DFT results

r2SCAN gives TbZrVO6 (P4/nmm) (remark: 4f moments left out) a net moment of 0.00 μB/atom. r2SCAN predicts that VNiB (Cmcm) has an energy of formation of -0.58 eV/atom. r2SCAN predicts that the (100) surface of orthorhombic Mn2B (Fddd) has a work function of 4.48 eV. r²SCAN+rVV10 gives Ti2AuZnSb3 (P6_3mc) a volume of 21.8 Å³/atom.